Computed values

Formula, Symmetry, Theory, Result
Rb3K3SrI8, R-3m, r²SCAN+rVV10, formation energy -1.74 eV per atom
Cu2Al2SeS3, C2, r2SCAN meta-GGA, electron density of states mass 0.27 m_e; effective density of conduction states at 300 K 3.4e+18 per cm³; distance to the next conduction band 0.24 eV; hole mass 1.2 m_e; hole density of states mass 1.3 m_e; effective density of valence states at 300 K 3.6e+19 per cm³
BaAg2SiSe2S2, C2, r²SCAN+rVV10, hole mass (at 21° from c) 0.33 m_e; hole mass (at 21° from the normal to the bc plane) 0.42 m_e; hole mass (along b) 0.63 m_e
Rb2Ac2NpS6, C2/m, r²SCAN+rVV10, site moments (Np) 2.95 μB
Mg3Ag4In2, P-3m1, r2SCAN meta-GGA, interband ε2 (3 eV) 11; interband ε2 (5 eV) 1.6
ZrPdZn, P63/mmc, r2SCAN meta-GGA, "electrons per atom (filled shells, Zr 4d) 3.3; band centre from the Fermi level (filled shells, Zr 4d) -1.93 eV; electrons per atom (filled shells, Pd 4d) 9.3; band centre from the Fermi level (filled shells, Pd 4d) -3.36 eV; electrons per atom (filled shells, Zn 3d) 9.9; band centre from the Fermi level (filled shells, Zn 3d) -7.21 eV"
Hf4AlGe7, I-4m2, r2SCAN meta-GGA, absorption of a small sphere in water (400 to 700 nm) 9.7 μm²/μm³; absorption of a small sphere in water (700 to 1350 nm) 3.2 μm²/μm³
BiGa2AlSe6, C2/c, r²SCAN+rVV10, field gradient Vzz (Bi) 8.93 ×10²¹ V/m²; field gradient's asymmetry (Bi) 0.04; quadrupole coupling size (Bi) 91.1 MHz; highest NQR line (Bi) 15.2 MHz; field gradient Vzz (Ga) -6.52 ×10²¹ V/m²; field gradient's asymmetry (Ga) 0.31
Cs2Li3Br5, C2/m, r²SCAN+rVV10, bulk modulus 18 GPa
BaRhIrGe2, I-4m2, r2SCAN meta-GGA, absorption of a small sphere in water (400 to 700 nm) 17 μm²/μm³; absorption of a small sphere in water (700 to 1350 nm) 5.5 μm²/μm³
MgMnSi4O10, P4/ncc, r²SCAN+U, "electrons per atom (filled shells, Mn 3d) 5.1; band centre from the valence band top (filled shells, Mn 3d) -2.85 eV; electrons per atom (filled shells, Si 3p) 0.9; band centre from the valence band top (filled shells, Si 3p) -6.34 eV; electrons per atom (filled shells, O 2p) 5.2; band centre from the valence band top (filled shells, O 2p) -4.33 eV"
CaYAu2In4, Amm2, r2SCAN meta-GGA, shear modulus 39.2 GPa; Young's modulus 100 GPa; Poisson ratio 0.28; density 8.81 g/cm³; hydrostatic bulk modulus 74.8 GPa; universal anisotropy index 0.74
K4Pu3SbS8, R-3m, r²SCAN+rVV10, site moments (Pu) 4.75 μB
SrAlH4I, C2/m, r2SCAN meta-GGA, hole mass (at 5° from [101]) 0.62 m_e; hole mass (along b) 5.9 m_e; hole mass (at 31° from [10−1]) 7.5 m_e
CaTcCl6, C2/m, r²SCAN+rVV10, Neel temperature 17 K; mean field temperature 24 K; Curie Weiss temperature -27 K; magnon bandwidth 4.7 meV; fastest magnon speed 2.8 km/s; slowest magnon speed 1.4 km/s
CaHg2, P6/mmm, r2SCAN meta-GGA, interband ε2 (3 eV) 4.5; interband ε2 (5 eV) 5.2